According to r²SCAN+rVV10, trigonal WMoSeS3 (space group P3m1) has a conduction-band density-of-states effective mass of 1.3 m_0, a conduction band effective density of states N_c at 300 K of 3.7e+19 cm^-3, an energy separation to the next conduction band of 0.34 eV, a hole effective mass m_h* of 0.91 m_0, a density of states effective mass of holes of 0.83 m_0 and an effective density of states for holes at T = 300 K of 1.9e+19 cm^-3.
At the r2SCAN level, tetragonal CsBa2Cr2H11 (space group I4/mmm) shows a conduction-band density-of-states effective mass of 3.7 m_0, a conduction band effective density of states N_c at 300 K of 1.8e+20 cm^-3, a CB1–CB2 separation within the CBM spin channel of 0.03 eV, a hole effective mass m_h* of 29 m_0, a density of states effective mass of holes of 29 m_0 and an effective density of states for holes at T = 300 K of 3.9e+21 cm^-3.
At the r²SCAN+rVV10 level, RbCaSbBr6 (space group P312) shows a conduction-band density-of-states effective mass of 1.7 m_0, a conduction band effective density of states N_c at 300 K of 5.4e+19 cm^-3, an energy separation to the next conduction band of 0.30 eV, a hole effective mass m_h* of 8.3 m_0, a density of states effective mass of holes of 9.1 m_0 and an effective density of states for holes at T = 300 K of 6.9e+20 cm^-3.
At the r2SCAN level, monoclinic NaInW2O8 (sodium indium tungstate) (space group P2/c) shows a conduction-band density-of-states effective mass of 10 m_0, a conduction band effective density of states N_c at 300 K of 8.3e+20 cm^-3, an energy separation to the next conduction band of 0.03 eV, a hole effective mass m_h* of 4.5 m_0, a density of states effective mass of holes of 7.6 m_0 and an effective density of states for holes at T = 300 K of 5.3e+20 cm^-3.
At the r²SCAN+U level, tetragonal LiUF5 (space group I41/a) shows a conduction-band density-of-states effective mass of 11 m_0, a conduction band effective density of states N_c at 300 K of 9.1e+20 cm^-3, a CB1–CB2 separation within the CBM spin channel of 0.00 eV, an energy distance to the bottom of the conduction band of opposite spin of 1.09 eV, a hole effective mass m_h* of 25 m_0 and a density of states effective mass of holes of 8.0 m_0.
At the r²SCAN+rVV10 level, monoclinic Na3YI6 (space group C2) shows a conduction-band density-of-states effective mass of 3.2 m_0, a conduction band effective density of states N_c at 300 K of 1.4e+20 cm^-3, an energy separation to the next conduction band of 0.03 eV, a hole effective mass m_h* of 1.7 m_0, a density of states effective mass of holes of 2.7 m_0 and an effective density of states for holes at T = 300 K of 1.1e+20 cm^-3.
According to r2SCAN, hexagonal KCr3Te3 (space group P63/m) has a conduction-band density-of-states effective mass of 2.0 m_0, a conduction band effective density of states N_c at 300 K of 7.2e+19 cm^-3, a CB1–CB2 separation within the CBM spin channel of 0.08 eV, a hole effective mass m_h* of 2.1 m_0, a density of states effective mass of holes of 3.0 m_0 and an effective density of states for holes at T = 300 K of 1.3e+20 cm^-3.
At the r2SCAN level, Sr(N3)F (space group P21/m) shows a conduction-band density-of-states effective mass of 2.5 m_0, a conduction band effective density of states N_c at 300 K of 1e+20 cm^-3, an energy separation to the next conduction band of 0.27 eV, a hole effective mass m_h* of 3.7 m_0, a density of states effective mass of holes of 6.3 m_0 and an effective density of states for holes at T = 300 K of 3.9e+20 cm^-3.
At the r2SCAN level, orthorhombic EuMnOSe (space group Cmc21) shows a conduction-band density-of-states effective mass of 2.8 m_0, a conduction band effective density of states N_c at 300 K of 1.2e+20 cm^-3, a CB1–CB2 separation within the CBM spin channel of 0.01 eV, a hole effective mass m_h* of 39 m_0, a density of states effective mass of holes of 25 m_0 and an effective density of states for holes at T = 300 K of 3.2e+21 cm^-3.
At the r²SCAN+rVV10 level, trigonal WMoTe2Se2 (space group P3m1) shows a conduction-band density-of-states effective mass of 1.3 m_0, a conduction band effective density of states N_c at 300 K of 3.6e+19 cm^-3, an energy separation to the next conduction band of 0.23 eV, a hole effective mass m_h* of 0.89 m_0, a density of states effective mass of holes of 1.4 m_0 and an effective density of states for holes at T = 300 K of 4.2e+19 cm^-3.
At the r2SCAN level, monoclinic Tb3Si2O6Cl5 (space group C2/m) shows a conduction-band density-of-states effective mass of 2.9 m_0, a conduction band effective density of states N_c at 300 K of 1.3e+20 cm^-3, an energy separation to the next conduction band of 0.24 eV, a hole effective mass m_h* of 5.2 m_0, a density of states effective mass of holes of 5.6 m_0 and an effective density of states for holes at T = 300 K of 3.3e+20 cm^-3.
At the r2SCAN level, orthorhombic Ra2PoF8 (space group Imm2) shows a conduction-band density-of-states effective mass of 6.1 m_0, a conduction band effective density of states N_c at 300 K of 3.8e+20 cm^-3, an energy separation to the next conduction band of 0.82 eV, a hole effective mass m_h* of 4.1 m_0, a density of states effective mass of holes of 6.1 m_0 and an effective density of states for holes at T = 300 K of 3.8e+20 cm^-3.